Calculated properties

PdNiGe$_{2}$(010) surface in P2$_{1}$/m, 3.5 Å thick layer / DFT (PBEsol) / density of states within about 0.2 eV of the Fermi level: 0.595 states/eV per atom
epsilon-Cu$_{3}$Sn(100) surface in Pmmn, 4.3 Å thick layer / DFT-LDA / density of states within about 0.2 eV of the Fermi level: 0.534 states/eV per atom
Pt(110) surface in Fm-3m, 7.0 Å thick layer / r2SCAN meta-GGA / density of states within about 0.2 eV of the Fermi level: 1.768 states/eV per atom
3R-TaS2 in R3m, sheet, 1 layer / optB88-vdW / density of states within about 0.2 eV of the Fermi level: 0.775 states/eV per atom
TiGeSi, (010) film, about 8 Å thick (on the ordered crystal's own axes) / DFT (PBE) / density of states within about 0.2 eV of the Fermi level: 0.537 states/eV per atom
NaTl, (001) film, about 8 Å thick, with Mg for the outermost Na / LDA (VWN) / density of states within about 0.2 eV of the Fermi level: 0.694 states/eV per atom
CoNiAl2 in P4/mmm / DFT (PBEsol) / density of states within about 0.2 eV of the Fermi level: 0.572 states/eV per atom / mean Fermi velocity: 3.818 10⁵ m/s
PtAs$_{2}$, (001)-oriented film, ca. 11 Å thick / DFT (PBEsol) / density of states within about 0.2 eV of the Fermi level: 0.421 states/eV per atom
ordered Hf$_{0.2}$Zr$_{0.4}$Ti$_{0.4}$N(110) surface in I4/mmm, 8.9 Å thick layer / DFT (PBE) / density of states within about 0.2 eV of the Fermi level: 0.473 states/eV per atom
ordered Ga$_{0.8}$Al$_{0.2}$Bi in Imm2 / DFT (PBEsol) (remark: doubtful) / density of states within about 0.2 eV of the Fermi level: 0.080 states/eV per atom
B1 SnC / DFT (PBEsol) / density of states within about 0.2 eV of the Fermi level: 0.413 states/eV per atom / mean Fermi velocity: 6.672 10⁵ m/s
fcc Rh(001) surface, 3.8 Å thick layer / DFT (PBEsol) / density of states within about 0.2 eV of the Fermi level: 2.254 states/eV per atom